Calculated properties

| formula | symmetry | case | method | remark | result |
|---|---|---|---|---|---|
| the reaction NH3* + I* → NH2* + HI* on Si-terminated NiSi2(111) | - | - | rev-vdW-DF2 | this method missed its lab check; a lower minimum lies just before the saddle | activation barrier from the separately adsorbed reactants 1.14 eV |
| 3C-carborundum | F$\bar{4}$3m | H-for-C substitution (HC), q = 0, 1 unpaired e⁻, off-site H | r2SCAN meta-GGA | - | on-site force constant of H (softest direction) 3.1 eV/Å²; on-site force constant of H (intermediate direction) 4.0 eV/Å²; on-site force constant of H (stiffest direction) 6.1 eV/Å² |
| organosilicate glass (SiCOH) with one methyl group to each Si (modelled as Si22C22O33H66) | - | one Ar atom | transition-state theory on PBE0-D3(BJ) on r2SCAN+rVV10 geometries | not checked against measurements; the glass is a bond-switching model; uncertain by an order of magnitude or more; a real film may be far more permeable; in some cells the top is approximate, as no saddle converged, or the gas only turns or shifts at the saddle, or one of the path's saddles is unconfirmed, so the barrier may be too low | log10 of the permeability in mol/(m s Pa) (dilute gas, 25 °C, median over 5 cells) -19.3; log10 of the permeability in mol/(m s Pa) (dilute gas, 200 °C, median over 5 cells) -17.2; log10 of the permeability in mol/(m s Pa) (dilute gas, 400 °C, median over 5 cells) -16.1 |
| aqueous cleavage of the Sb-O bond of Sb(OH)2-OSb(OH)2 (a cluster model of the native oxide of a III-V compound of Sb) by acid hydrolysis with H3O⁺ | - | associative pathway, 3 additional explicit waters, etchant concentration 1 mol/L | r2SCAN-D4/SMD//B3LYP-D4 | this method missed its lab check; probably too high, as the hydronium must stay beside the bond | Gibbs energy barrier at 25 °C (largest rise from the reactants or any minimum reached first) 15.6 kJ/mol; log10 of the Eyring rate per bond in s⁻¹ (25 °C, 1 mol/L of etchant) 10.1 |
| gaseous MoCl4(OEt) | - | name: tetrachloro(ethoxo)molybdenum | binary-encounter-Bethe (BEB) theory on Hartree-Fock orbitals with an ωB97M-V threshold | not checked against measurements; its ionization threshold is unsure; Hartree-Fock's electronic state may differ from DFT's | electron-impact ionization rate coefficient (Maxwellian electrons, kT = 2 eV) 3.5e-16 m³/s; electron-impact ionization rate coefficient (Maxwellian electrons, kT = 3 eV) 3.3e-15 m³/s; electron-impact ionization rate coefficient (Maxwellian electrons, kT = 5 eV) 2.5e-14 m³/s; electron-impact ionization rate coefficient (Maxwellian electrons, kT = 10 eV) 1.4e-13 m³/s |
| pristine Al(111) | - | Si atom (in C3H9Si; bonded to 3 C, and to Al of the surface) of the adsorbed product of the step SiMe3(NMe2) → SiMe3* + NMe2*, adsorbate coverage of 0.91 per nm² | r2SCAN ΔSCF on r2SCAN+rVV10 geometries | not checked against measurements; the product may have lower forms | core-level Si 2p3/2 binding-energy shift (relative to Si bonded to N and 3 C in gaseous SiMe3(NMe2), after adding the adsorbate-free surface's work function) -2.50 eV; initial-state part of the Si 2p3/2 shift (relative to Si bonded to N and 3 C in gaseous SiMe3(NMe2), after adding the adsorbate-free surface's work function) 0.27 eV; final-state (screening) part of the Si 2p3/2 shift (relative to Si bonded to N and 3 C in gaseous SiMe3(NMe2), after adding the adsorbate-free surface's work function) -2.77 eV |
| bare Ru(0001) surface | - | reaction [C2F3O2]* + Hf(NMe2)4 → NMe2* + [C2F3O2]Hf(NMe2)3* (Hf(NMe2)4 = tetrakis(dimethylamido)hafnium) at a full inhibitor layer of CF3COOH (bound by CF3COOH → C2O2F3* + ½ H2; 6.3 per nm²), less one molecule per cell,, cell footprint 1.57 nm², gas pressure set to 10 Pa | transition-state theory on optB88-vdW//r2SCAN+rVV10 | not checked against measurements; from a constrained structure, not a true saddle; the adsorbed precursor is ionized, so this holds only at about one per cell; with estimated vibrations | log10 of the net rate per site in s⁻¹, ignoring competing reactions (150 °C) -14.2; log10 of the net rate per site in s⁻¹, ignoring competing reactions (250 °C) -12.8; log10 of the net rate per site in s⁻¹, ignoring competing reactions (350 °C) -11.8 |
| amorphous phase of In-Ga-Zn-O with 1:2:1 cation stoichiometry | - | O atom (bonded to 1 In and 2 Ga; 2.57 Å from the defect) at an O vacancy holding two H (charge 0; as two H on metals; the missing O was bonded to 1 In, 2 Ga and 1 Zn; nearest metals Zn at 1.9 Å, Ga at 2.0 Å, In at 2.2 Å, Ga at 3.0 Å and Ga at 3.2 Å) | r2SCAN meta-GGA | such values missed their lab check; a learned potential made the glass; includes a lasting rearrangement of the glass | quadrupole coupling C_Q of ¹⁷O 4.96 MHz; field-gradient asymmetry η 0.33 |
| α-GeTe | R3m | In on Ge's site | HSE06 hybrid DFT | a further charge may be stable; this method missed its lab check | highest stable charge 0.00 e; lowest stable charge -1 e |
| the gas-phase dissociation MoF3Cl3⁻ → MoF3Cl2 + Cl⁻ | - | - | ωB97M-V//ωB97X-D3(BJ) | not checked against measurements | dissociation energy at 0 K 2.77 eV |
| dipalladium silicide | P$\bar{6}$2m | diffusion of interstitial O, along [001], the fastest diffusion direction | r2SCAN+rVV10 + harmonic transition-state theory on rescaled r2SCAN geometries and vibrations | not checked against measurements; one saddle of the network is mostly a move of host atoms, with an assumed prefactor; reaching this path from the most stable site may cost more | log10 of the diffusivity in m²/s (100 °C) -21.0; log10 of the diffusivity in m²/s (400 °C) -14.7; log10 of the diffusivity in m²/s (800 °C) -11.8; activation energy of diffusion (Arrhenius slope at 400 °C) 1.05 eV; log10 of the diffusion prefactor D0 in m²/s (400 °C) -6.9 |
| amorphous SiO$_2$ after drying, with 1.4 free OH/nm² and exposed, strained Si centers | - | S atom (in CH3O3S; bonded to 3 O and C) of reacted MeSO3H (split into CH3O3S (on Si) and H (on O)), adsorbate coverage of 0.69 per nm² | r2SCAN+rVV10 | one small patch, and a learned potential made the glass; the surface is metastable, as it has a lower form; other products may be lower | shortest bond length S-O 1.43 Å; longest bond length S-O 1.59 Å; bond length S-C 1.76 Å; height above the adsorbate-free surface's top heavy atom 0.9 Å |